Calculated properties

HfZr₃CN₃ (Amm2) by DFT (PBE) → electronic density of states near the Fermi level (within about 0.4 eV) 0.272 states/eV per atom
Cr3Si (Pm-3n), Zn substituting for Si, 12.5% Zn by DFT (PBEsol) → electronic density of states near the Fermi level (within about 0.4 eV) 0.674 states/eV per atom
AgO (P4₂/mmc), B_O center, 25% B-doped, under -0.8% (001) epitaxial strain by PBE+D3(BJ) (remark: doubtful: the average over energy may be far from the value at the Fermi level itself, and can even change the other way) → electronic density of states near the Fermi level (within about 0.4 eV) 0.272 states/eV per atom
Hf5CN4 (I4/m), neutral Hf vacancy (next to 2 C and 4 N), 30-atom cell by r2SCAN meta-GGA → electronic density of states near the Fermi level (within about 0.4 eV) 0.215 states/eV per atom
Ta₂Nb₂TiC₅ (Cm), Va_C× center (site 1 of 5), supercell of 30 atoms by DFT (PBE) → electronic density of states near the Fermi level (within about 0.4 eV) 0.336 states/eV per atom
ordered Si₀.₅Ge₀.₂₅Sn₀.₂₅ (P-6m2), Va_Si× center (next to 4 Si), supercell of 32 atoms by r2SCAN meta-GGA → electronic density of states near the Fermi level (within about 0.4 eV) 0.164 states/eV per atom
Mg₆GaSb (Pmm2), Va_Sb× center, supercell of 32 atoms by r2SCAN meta-GGA → electronic density of states near the Fermi level (within about 0.4 eV) 0.396 states/eV per atom
Zr2CN (Pmmm), S substituting for N, under +3% of biaxial strain in the (100) plane ({110} on the underlying cubic axes), 1 in 8 by DFT (PBEsol) → electronic density of states near the Fermi level (within about 0.4 eV) 0.269 states/eV per atom